[r2SCAN+rVV10] Bi2Ba2Se5 (#164): E_exf = 18.6 meV/Å², E_exf = 34 meV/atom, monolayer ionization energy = 6.61 eV